First-principles data

We ran r²SCAN on CdGeAs<sub>2</sub> (Amm2) ((001)-plane biaxial strain: +2%) and found that its calculated band-gap energy is 0.00 eV. In the lab, unstrained CdGeAs2 (chalcopyrite, I-42d) shows a band gap of 0.53 eV (298 K).
We ran GGA-PBEsol on Ga<sub>5</sub>AlN<sub>6</sub> (P3m1) ((10-10)-plane biaxial strain: -3.6%) and found that its calculated band-gap energy is 2.11 eV.